Calculations on the gas-phase reaction ZnH(OH) → Zn(OH) + H with ωB97M(2)//PBE0-D3(BJ) yield a bond dissociation enthalpy, ΔH_298 of 341.7 kJ/mol.

Calculations on the reaction O-Hf(NEtMe)3* + H2Se → O-Hf(NEtMe)2(SeH)* + HNEtMe (co-reactant's ligand exchange; following O-H* + Hf(NEtMe)4 → O-Hf(NEtMe)3* + HNEtMe; the grafted Hf is bonded to one O and one OH of the surface) on SiO2(101) surface (α-cristobalite) bearing 4.9 OH/nm² as single silanols (1.63 nm² slab cell) with r2SCAN+rVV10 (remark: not checked against measurements; includes a rearrangement after desorption; other bonds change too) yield an energy required to desorb the gaseous product of -0.54 eV.